Calculated properties

Q: What does harmonic transition-state theory on optB88-vdW//rev-vdW-DF2 give for the reaction AlH2F* → AlH2* + F* on Al-terminated Al3Ta(110) (remark: the same calculation in rev-vdW-DF2 missed its lab check on barriers)?
A: The log10 of the forward rate constant in s⁻¹ (200 °C) is 6.5, the log10 of the forward rate constant in s⁻¹ (300 °C) is 7.7, the log10 of the forward rate constant in s⁻¹ (400 °C) is 8.5, the log10 of the backward rate constant in s⁻¹ (300 °C, per site at unit coverages) is 12.9 and the log10 of the reaction probability per collision from the gas (300 °C) is 0.0.

Task: estimate the harmonic transition-state theory on rev-vdW-DF2 result for MoOCl2* → MoCl2* + O* on the Si-terminated Mo5Si3(110) surface (remark: this method missed its lab check on barriers).
Answer: log10 of the forward rate constant in s⁻¹ (200 °C) 4.7, log10 of the forward rate constant in s⁻¹ (300 °C) 6.2, log10 of the forward rate constant in s⁻¹ (400 °C) 7.2 and log10 of the backward rate constant in s⁻¹ (300 °C, per site at unit coverages) 0.3

Task: estimate the PBEsol on HSE06 geometries result for the carbon-vacancy pair (C_O–V_O) in β-gallium(III) oxide (net charge +1, spin state S = 1/2, lattice sites: O (3 × Ga, d_avg = 1.91 Å) and O (4 × Ga, d_avg = 2.01 Å), symmetry ~Cs) (remark: this charge is never the stable one).
Answer: net spin on all the C atoms 0.79 electrons, net spin on all the Ga atoms 0.05 electrons and net spin on all the O atoms 0.17 electrons

Q: What does ωB97M-V//ωB97X-D3(BJ) give for the reaction MoCl2Br3(g) + e⁻ → MoClBr3⁺(g) + Cl⁻(g) + e⁻ (remark: not checked against measurements)?
A: The thermochemical threshold energy at 0 K is 6.78 eV.

Q: What does r2SCAN+rVV10 give for WZ-ZnO(10-10) (clean surface + 1.5 H_ads per nm²) (1.34 nm^2 surface supercell)?
A: The number of broken back bonds in the cell is 0.0.

Task: estimate the scalar-relativistic Hartree-Fock result for a free pair of neutral boron and copper atoms (lowest-energy state found, with respect to the isolated atoms) (remark: not checked against measurements).
Answer: interaction energy (0.35 Å apart) 815.1 eV, interaction energy (0.4 Å apart) 586.1 eV, interaction energy (0.45 Å apart) 429.7 eV, interaction energy (0.5 Å apart) 316.4 eV, interaction energy (0.6 Å apart) 170.8 eV and interaction energy (0.7 Å apart) 93.42 eV

Task: estimate the optB88-vdW//rev-vdW-DF2 result for Co(Me-amd)2 adsorbed on Co/Si-terminated CoSi(100) precovered with 6.4 Cl per nm² (1.56 nm² cell, Me-amd: N,N'-dimethylacetamidinate) (remark: the same calculation in rev-vdW-DF2 missed its lab check on clean surfaces).
Answer: adsorption energy (negative if bound) -2.64 eV

Task: estimate the r²SCAN result for H interstitial in amorphous InGaZnO4 (charge state -1, OH group bound to Ga (1.92 Å) and Zn (1.98 Å) through O, H···O distance to the next O 1.71 Å) (remark: a learned potential made the glass; this method's wavenumbers just missed their lab check).
Answer: harmonic O-H stretch wavenumber 3321 cm-1, O-H bond length 0.983 Å and Bader charge of H 0.61 e